CuGeSiP3 (space group Cm) was studied in r²SCAN, where its volume equals 18.5 Å³/atom.
The (103) surface of SrCu2O2 (space group I41/amd) was studied in r²SCAN, where its surface energy equals 0.91 J/m2.